DFT results

r²SCAN+rVV10 run on YAgTe2 (C2) finished: per-atom electron population of the occupied Ag(4d) states = 9.9, silver 4d band centre (filled states only, valence band top at zero) = -4.17 eV, per-atom electron population of the occupied Y(4d) states = 1.9, per-atom electron population of the occupied Te(5s) states = 1.7, tellurium 5s band centre (filled states only, valence band top at zero) = -11.09 eV, per-atom electron population of the occupied Te(5p) states = 4.7
r²SCAN run on SrGa2AlGe (Imm2) finished: color coordinate L* = 83, colour parameter a* = -1, b* value = 0.00, chroma in the CIE L*a*b* colour space = 1
r²SCAN run on Sc2RuAg (Fm-3m) finished: bare conduction-electron plasma energy E_p = 5.28 eV, lowest-energy plasmon = 10.22 eV, plasmonic figure of merit −ε′/ε″ at 633 nm = 0.15, solar absorptivity of the opaque material = 41 %, visible light transmittance of a 10 nm film = 32 %, average interband ε₂ between 800 and 2500 nm = 29
r²SCAN run on Hf3Pd4As4 (Pm) finished: per-atom electron population of the occupied As(4p) states = 3.7, E_F-referenced center of mass of the occupied As 4p partial DOS = -4.23 eV
r²SCAN+U+rVV10 run on K3Cu2Cl6 (Immm) finished: minimum Cu–Cl interatomic distance = 2.37 Å, minimum K–Cl interatomic distance = 3.09 Å
r²SCAN run on PdTi6S12 (C2/m) finished: per-atom electron population of the occupied Pd(4d) states = 8.9, E_F-referenced center of mass of the occupied Pd 4d partial DOS = -2.99 eV, per-atom electron population of the occupied Ti(3d) states = 2.7, E_F-referenced center of mass of the occupied Ti 3d partial DOS = -3.50 eV, per-atom electron population of the occupied S(3p) states = 4.6, E_F-referenced center of mass of the occupied S 3p partial DOS = -3.53 eV
r²SCAN run on CaCu3Ga2Nb2O12 (Pn-3) finished: DOS effective mass m_d* of the conduction band = 12 m₀, effective density of states in the conduction band at 300 K = 1.1e+21 per cm³, E(next same-spin CB) − E(lowest CB) = 0.00 eV, effective mass of holes = 12 m₀, density of states effective mass of holes = 12 m₀, hole effective density of states (Nv) at 300 K = 1e+21 per cm³
r²SCAN+U run on Ti2OF5 (P3_221) finished: ⟨q_Bader⟩(Ti) = 2.37 e, ⟨q_Bader⟩(O) = -1.05 e, ⟨q_Bader⟩(F) = -0.74 e
r²SCAN+rVV10 run on TlPbBr3 (R3c) finished: heat of formation = -1.0 eV/atom
r²SCAN run on SrCu2(BO3)2 (I-42m) finished: per-atom electron population of the occupied Cu(3d) states = 9.2, copper 3d band centre (filled states only, valence band top at zero) = -2.23 eV, per-atom electron population of the occupied B(2p) states = 1.0, boron 2p band centre (filled states only, valence band top at zero) = -5.39 eV, per-atom electron population of the occupied O(2p) states = 5.0, oxygen 2p band centre (filled states only, valence band top at zero) = -3.94 eV
r²SCAN run on IrPtZnGa (Pmmm) finished: real part of the dielectric constant at a wavelength of 633 nm = -1.4, ε″(633 nm) = 17
r²SCAN+rVV10 run on Ba6In2NF (Fm-3m) finished: imaginary part of the dielectric constant due to interband transitions at 0.5 eV = 28, imaginary part of the dielectric constant due to interband transitions at 0.75 eV = 11, imaginary part of the dielectric constant due to interband transitions at 1 eV = 9.5, imaginary part of the dielectric constant due to interband transitions at 1.25 eV = 9.5, imaginary part of the dielectric constant due to interband transitions at 1.5 eV = 10, imaginary part of the dielectric constant due to interband transitions at 2 eV = 9.3
r²SCAN run on YRu3B2 (P6/mmm) finished: principal EFG component V_zz at the Y site = 11.0 ×10²¹ V/m², asymmetry parameter η of the Y EFG tensor = 0.00, principal EFG component V_zz at the Ru site = -6.52 ×10²¹ V/m², asymmetry parameter η of the Ru EFG tensor = 0.82, magnitude of e²qQ/h at the Ru site = 72.5 MHz, highest Ru NQR frequency = 19.7 MHz
r²SCAN+U run on Na2PuBr5 (Cmcm) finished: heat of formation = -1.9 eV/atom
r²SCAN shifted to the HSE06 gap run on Cu3PS4 (I-42m) finished: calculated absorption onset relative to the band gap = 0.25 eV, direct absorption onset at α = 10 μm⁻¹ = 2.66 eV, direct absorption coefficient at 589 nm = 0.00 per μm, theoretical maximum power conversion efficiency of a 0.5 μm thick solar cell from direct absorption = 13.2 %
r²SCAN+rVV10 run on SrCa2YbSb2O (I4mm) finished: magnitude of e²qQ/h at the Ca site = 4.10 MHz, highest Ca NQR frequency = 0.876 MHz, principal EFG component V_zz at the O site = 1.95 ×10²¹ V/m², asymmetry parameter η of the O EFG tensor = 0.00, magnitude of e²qQ/h at the O site = 1.21 MHz, highest O NQR frequency = 0.362 MHz